Calculated properties

Calculations on the reaction aniline → C6H6N* + H* (by C-H scission) on pristine NiAl(110) (cell footprint 0.92 nm²) with optB88-vdW//r2SCAN+rVV10 (remark: r2SCAN+rVV10 missed its lab check on barriers) yield an activation barrier (from the adsorbed state) of 1.37 eV and a transition-state energy (relative to the separated reactants) of 0.30 eV. With r2SCAN ΔSCF on r2SCAN+rVV10 geometries, we obtain for a C atom (bonded to 2 H, N and C) of intact adsorbed BuNH2 on H/Ru(0001) (1 ML, fcc hollow) (coverage = 0.99/nm2) (remark: not checked against measurements) an initial-state part of the C 1s shift (relative to C bonded to 2 H, N and C in gaseous BuNH2, after adding the adsorbate-free surface's work function) of 1.54 eV.